{"compound": "BaRh4Si4", "space_group": "I4/m", "method": "r2SCAN", "remark": "metallic, and in good metals electrons carry most of the heat", "K/G": 2.81, "longitudinal speed of sound [km/s]": 5.48, "transverse elastic wave velocity vt [km/s]": 2.69, "mean sound speed [km/s]": 3.02, "characteristic Debye temperature Θ [K]": 347, "minimum lattice thermal conductivity κ_min [W m⁻¹ K⁻¹]": 0.90}
{"compound": "Ba3BiZn3", "space_group": "P63/m, hexagonal", "method": "r2SCAN", "Fermi-level density of states g(EF) in the presence of SOC [per eV per atom]": 0.45}